rVV10 predicts that SnCd$_{2}$Br$_{6}$ (C2/m) (remark: doubtful) has a directionally averaged hole effective mass (harmonic mean) of 1.177 m0.

DFT-PBEsol predicts that CdMgSeTe (Cc) has a directionally averaged hole effective mass (harmonic mean) of 0.304 m0, a Voigt–Reuss–Hill shear modulus of 13.78 GPa, an E$_{Hill}$ of 37.39 GPa, a Hill-averaged Poisson ratio of 0.357 and a longitudinal acoustic velocity (polycrystalline average) of 3.623 km s⁻¹.

DFT (LDA) gives Al$_{4}$GaN$_{5}$ (Immm) (remark: doubtful) a directionally averaged hole effective mass (harmonic mean) of 0.683 m0.

MS1 gives Cd$_{2}$BeMgTe$_{4}$ (Cm) a directionally averaged hole effective mass (harmonic mean) of 0.293 m0.

PBEsol+D3 gives BaSb$_{2}$O$_{4}$ (C2/m) a directionally averaged hole effective mass (harmonic mean) of 2.012 m0.

rVV10 gives WSSe (Pnma) a directionally averaged hole effective mass (harmonic mean) of 0.809 m0.

hybrid DFT (HSE06) predicts that In3GaP2Sb2 (Amm2) (remark: doubtful: the gap is so narrow that the bands may be inverted) has a directionally averaged hole effective mass (harmonic mean) of 0.079 m0.

HLE16 predicts that CuBa$_{2}$LiP$_{2}$ (P$\bar{6}$m2) has a directionally averaged hole effective mass (harmonic mean) of 0.321 m0.